PBEsol gives Mg diffusion in bulk bcc Mo (remark: the same calculation in r2SCAN missed its lab check) an energy difference between substitutional Mg and the most stable state of Mg there of 0.00 eV and a ΔE(Mg_Mo–V_Mo) vs. the lowest-energy Mg configuration there of 2.84 eV. PBEsol predicts that magnesium diffusion along the (001) Σ5 twist boundary in fcc Al (remark: the same calculation in r2SCAN missed its lab check) has an energy difference between substitutional Mg and the most stable state of Mg there of 0.00 eV, a ΔE(Mg_Al–V_Al) vs. the lowest-energy Mg configuration there of 0.42 eV and an interstitial or interstitialcy Mg defect energy, with the most stable Mg state there as zero of 0.90 eV.